crystal, space group, theory, density [g/cm³], energy above competing phases [meV/atom], cohesive energy [eV/atom], states at Fermi level [per eV per atom]
Ti2WO, P4/nmm, r2SCAN, 9.44, 92, 6.45, 0.42